Calculated properties

According to r²SCAN+rVV10 with HSE06 band edges, I4/mmm Rb2HgO2(001) on P4mm BaTiO3(100), fit 2 has a VBO (film − the substrate) of 2.53 eV and a CBO (film − the substrate) of 2.64 eV.
At the r²SCAN+rVV10 with HSE06 band edges level, a cubic AlP(100)/t-ZrO₂(001) junction shows a VBO (film − the substrate) of 3.07 eV and a CBO (film − the substrate) of -0.355 eV.
According to r²SCAN+rVV10 with HSE06 band edges, an orthorhombic Sc₂Te₃(001)/cubic YNiBi(110) junction has a VBO (film − the substrate) of -0.0685 eV and a CBO (film − the substrate) of 0.0410 eV.
At the r²SCAN+rVV10 with HSE06 band edges level, a trigonal MgI₂(0001)/tetragonal La₂O₂Te(101) junction shows a VBO (film − the substrate) of -3.46 eV and a CBO (film − the substrate) of -1.94 eV.
According to r²SCAN+rVV10 with HSE06 band edges, a hexagonal CdS(0001)B/trigonal CaZn₂As₂(0001) junction, fit 2 has a VBO (film − the substrate) of -2.04 eV and a CBO (film − the substrate) of -1.06 eV.
According to r²SCAN+rVV10 with HSE06 band edges, a tetragonal InGaP₂(100) [zincblende (110)]/orthorhombic perovskite BaTiO₃(100) junction, fit 4 has a VBO (film − the substrate) of 2.82 eV and a CBO (film − the substrate) of 1.09 eV.
According to r²SCAN+rVV10 with HSE06 band edges, an orthorhombic CaTiO₃(001)/cubic BP(110) junction has a VBO (film − the substrate) of -3.37 eV and a CBO (film − the substrate) of -1.39 eV.
According to r²SCAN+rVV10 with HSE06 band edges, a B1 MgO(100)/tetragonal AgIn₅Se₈(001) junction has a VBO (film − the substrate) of -0.515 eV and a CBO (film − the substrate) of 5.00 eV.
At the r²SCAN+rVV10 with HSE06 band edges level, I-42d CuGaTe2(103) on P63/mmc MgMoN2(10-10) shows a VBO (film − the substrate) of -0.394 eV and a CBO (film − the substrate) of -0.473 eV.
At the r²SCAN+rVV10 with HSE06 band edges level, a rhombohedral RbNdS₂(10-14)/half-Heusler LiAlGe(110) junction (remark: 4f levels left out) shows a VBO (film − the substrate) of -2.64 eV and a CBO (film − the substrate) of 0.108 eV.
According to r²SCAN+rVV10 with HSE06 band edges, an orthorhombic SrZrO₃(010)/tetragonal AlInP₂(100) [zincblende (110)] junction, fit 4 has a VBO (film − the substrate) of -3.18 eV and a CBO (film − the substrate) of -0.0643 eV.
According to r²SCAN+rVV10 with HSE06 band edges, an orthorhombic perovskite KNbO₃(010)/cubic InP(110) junction has a VBO (film − the substrate) of -3.32 eV and a CBO (film − the substrate) of -1.41 eV.